Within HSE06, monoclinic Cu₂HgS₂SeSiTe (Cm) (+3% [001] uniaxial strain, lateral dimensions fixed) is found to have a conduction-band effective mass of 0.16 mₑ.
LiH3NBr (P21) was studied in rev-vdW-DF2, where its conduction-band effective mass equals 0.43 mₑ.